the deposition of MoSi₂(s) from MoBr₄(g) and 10/3 SiH₃N(CH₃)₂(g) releasing 4/3 SiBr₃N(CH₃)₂(g), 2 CH₃NCH₂(g) and 6 H₂(g) was studied in RPBE//rev-vdW-DF2 (remark: this method missed its lab check, putting depositions too far uphill), where its electronic energy change of the reaction, ΔE equals -0.92 eV, its ΔG at 200 °C with each gas at 1 bar equals -3.89 eV, its ΔG at 300 °C with each gas at 1 bar equals -4.41 eV and its ΔG at 400 °C with each gas at 1 bar equals -4.94 eV.
Within r2SCAN+rVV10//rev-vdW-DF2, the reaction MoCp2Cl2(g) + 10/9 O3(g) → Mo(s) + 4/3 CpH(g) + 10/3 CO(g) + 2 HCl(g) (remark: this method missed its lab check, putting depositions too far uphill) is found to have an electronic energy change of the reaction, ΔE of -3.19 eV, a ΔG at 200 °C with each gas at 1 bar of -7.09 eV, a ΔG at 300 °C with each gas at 1 bar of -7.82 eV and a ΔG at 400 °C with each gas at 1 bar of -8.54 eV.
Rh deposition via Rh(CH₂CHCH₂)₃(g) + 3/4 (CH₃)₃CNH₂(g) → Rh(s) + 45/16 CH₃C(CH₂)CH₃(g) + 3/4 HCN(g) was studied in optB88-vdW//rev-vdW-DF2 (remark: this method missed its lab check, putting depositions too far uphill), where its electronic energy change of the reaction, ΔE equals -0.80 eV, its ΔG at 200 °C with each gas at 1 bar equals -2.48 eV, its ΔG at 300 °C with each gas at 1 bar equals -2.80 eV and its ΔG at 400 °C with each gas at 1 bar equals -3.12 eV.
Within r2SCAN+rVV10//rev-vdW-DF2, Ru deposition via RuF₅(g) + 5/6 Al(CH₃)₃(g) → Ru(s) + 5/6 AlF₃(g) + 5/2 CH₃F(g) (remark: this method missed its lab check, putting depositions too far uphill) is found to have an electronic energy change of the reaction, ΔE of -6.02 eV, a ΔG at 200 °C with each gas at 1 bar of -6.59 eV, a ΔG at 300 °C with each gas at 1 bar of -6.72 eV and a ΔG at 400 °C with each gas at 1 bar of -6.84 eV.